With mBJ, we obtain for a neutral O vacancy defect (Vac_O) (next to 1 Hf, 1 Sn and 1 Ti) in Hf2TiSnO8 in Immm (24-atom supercell) a computed largest gap near EF of 1.991 eV and a computed energy gap between occupied and unoccupied states of 1.991 eV.
Calculations on P on the S site (P_S) (site 1 of 2) in LiHS (lithium bisulfide) in Pmc21 (substituted fraction x = 1/8) with LDA yield a computed largest gap near EF of 2.129 eV and a computed energy gap between occupied and unoccupied states of 0.440 eV.
With WC, we obtain for BeCd3Zn2S6 in P3m1 a computed largest gap near EF of 1.308 eV and a computed energy gap between occupied and unoccupied states of 1.308 eV.
Calculations on a neutral O vacancy defect (Vac_O) (site 3 of 4) in LiFeTiO4 in C2 (28-atom supercell) with GGA-PBE (remark: doubtful: the moment doesn't fit the electron count, so bands are partly filled on this k-mesh) yield a computed largest gap near EF of 0.603 eV and a computed energy gap between occupied and unoccupied states of 0.000 eV.
Calculations on a neutral Sc-on-Al antisite defect (Sc_Al) in ScAlN2 in Pmn21 (32-atom supercell) with GGA-PBEsol yield a computed largest gap near EF of 2.458 eV and a computed energy gap between occupied and unoccupied states of 2.458 eV.
Calculations on cubic disilver oxide in Pn-3m with r²SCAN yield a computed largest gap near EF of 0.288 eV and a computed energy gap between occupied and unoccupied states of 0.288 eV. Experimentally, Ag2O (Pn-3m) has a band gap of 1.2 eV.
With PBE+D3, we obtain for a neutral Se vacancy (next to 3 Cd and 1 Zn) in ZnCd2Se2Te in P3m1 (24-atom cell) a computed largest gap near EF of 1.133 eV and a computed energy gap between occupied and unoccupied states of 1.133 eV.
Calculations on Mg2Zr3O8 in P63mc with r²SCAN yield a computed largest gap near EF of 4.597 eV and a computed energy gap between occupied and unoccupied states of 4.597 eV.
Calculations on a neutral Ge vacancy defect (Vac_Ge) (site 1 of 5) in Ge5SnN8 in Pm (28-atom supercell) with HSE (remark: doubtful) yield a computed largest gap near EF of 0.651 eV.
Calculations on Se substituting for Te (next to 4 Zn) in MgZn2Te3 in P3m1 (1 in 12) with HSE06@PBE yield a computed largest gap near EF of 2.074 eV and a computed energy gap between occupied and unoccupied states of 2.074 eV.
Calculations on the neutral O self-interstitial (O_i) in SnSiO4 in C2221 (24-atom supercell) with HSE06@PBE yield a computed largest gap near EF of 4.406 eV and a computed energy gap between occupied and unoccupied states of 4.406 eV.
Calculations on Sb substituting for Zn in Cs2MgZnF6 in Fm-3m (1 in 4) with r²SCAN yield a computed largest gap near EF of 4.869 eV and a computed energy gap between occupied and unoccupied states of 0.000 eV.